Calculated properties

| formula | symmetry | case | method | result | experimental value |
|---|---|---|---|---|---|
| Bi2SnO4 | P1 | - | r2SCAN+rVV10 | density 8.19 g/cm³; energy above competing phases 69 meV/atom; cohesive energy 4.28 eV/atom | - |
| GeS2 | Pca2_1 | - | r2SCAN+rVV10 | density 3.25 g/cm³; cohesive energy 3.48 eV/atom | GeS2 (orthorhombic, Fdd2): density = 2.94 g/cm³ (287 K); GeS2 (phase not stated): cohesive energy = 3.63 eV per atom (heats of formation) |
| MgAl2Si2 | P4_2/nmc | - | DFT (r2SCAN) | density 2.09 g/cm³; cohesive energy 3.60 eV/atom | - |
| PbCu2PtO4 | I4mm | - | r2SCAN+U | density 6.96 g/cm³; energy above competing phases 249 meV/atom | - |
| TlFeTe2 | C2/c | - | r2SCAN+rVV10 | density 6.72 g/cm³; energy above competing phases 60 meV/atom; cohesive energy 3.21 eV/atom | - |
| Li5N | P42/mnm | - | DFT (r2SCAN) | density 0.83 g/cm³; energy above competing phases 69 meV/atom; cohesive energy 2.34 eV/atom; states at Fermi level 0.16 per eV per atom | - |
| Al2W3N6 | P6_322 | - | DFT (r2SCAN) | density 10.73 g/cm³; energy above competing phases 10 meV/atom; cohesive energy 6.40 eV/atom | - |
| Cu3FeGaRh3O9 | P3m1 | - | r2SCAN+U | density 6.56 g/cm³; energy above competing phases 42 meV/atom | - |
| Y2CoVN4 | P2_1/c | no spin | DFT (r2SCAN) | density 6.26 g/cm³; cohesive energy 5.85 eV/atom | - |
| CoGaSb2 | Pm | - | r2SCAN+rVV10 | density 6.80 g/cm³; energy above competing phases 152 meV/atom; cohesive energy 3.43 eV/atom; states at Fermi level 0.33 per eV per atom | - |
| Be4NiO5 | Pca2_1 | - | r2SCAN+U | density 3.89 g/cm³; energy above competing phases 37 meV/atom | - |
| CoNi2Cu2 | R-3m | - | DFT-PBEsol | density 9.39 g/cm³; energy above competing phases 23 meV/atom; states at Fermi level 1.02 per eV per atom | - |
| PbF2 | P6_3/mmc | - | DFT (r2SCAN) | density 9.13 g/cm³; energy above competing phases 108 meV/atom; cohesive energy 3.97 eV/atom | PbF2 (phase not stated): density = 8.24 g/cm³ (293 K, one of two values), cohesive energy = 244.2 kcal/mol (experimental atomization energy per formula unit) |
| CeMoO3 | Pnma | - | r2SCAN+U | density 7.10 g/cm³; energy above competing phases -41 meV/atom | - |
| BBi | C2/m | - | r2SCAN+rVV10 | density 8.38 g/cm³; energy above competing phases 63 meV/atom; cohesive energy 4.36 eV/atom; states at Fermi level 0.13 per eV per atom | - |
| TaCo3Ru4 | Im-3m | no spin | DFT (r2SCAN) | density 12.23 g/cm³; cohesive energy 5.58 eV/atom; states at Fermi level 2.131 per eV per atom | - |
| NiFeVO4 | Imma | - | r2SCAN+U | density 5.19 g/cm³ | - |
| Co2Ni3In | Cmmm | - | DFT (r2SCAN) | density 9.35 g/cm³; energy above competing phases 129 meV/atom; cohesive energy 4.26 eV/atom; states at Fermi level 0.56 per eV per atom | - |
| CuGe2Sb2 | P-3m1 | no spin | r2SCAN+rVV10 | density 6.28 g/cm³; cohesive energy 3.53 eV/atom; states at Fermi level 0.173 per eV per atom | - |
| Os2FeAl | P-3m1 | - | DFT (r2SCAN) | density 14.18 g/cm³; energy above competing phases 202 meV/atom; cohesive energy 6.16 eV/atom; states at Fermi level 0.63 per eV per atom | - |
| Ba3CS | R3m | - | DFT (r2SCAN) | density 3.81 g/cm³; energy above competing phases 44 meV/atom; cohesive energy 4.31 eV/atom; states at Fermi level 0.44 per eV per atom | - |
| BaZn4O5 | Cmmm | - | DFT (r2SCAN) | density 6.38 g/cm³; energy above competing phases 52 meV/atom; cohesive energy 4.05 eV/atom | - |
| LiSi3BO8 | P-4 | - | DFT (r2SCAN) | density 2.63 g/cm³; energy above competing phases 67 meV/atom; cohesive energy 6.21 eV/atom | - |
| AuGeNbO5 | P-1 | - | DFT (r2SCAN) | density 6.27 g/cm³; energy above competing phases 131 meV/atom; cohesive energy 5.32 eV/atom | - |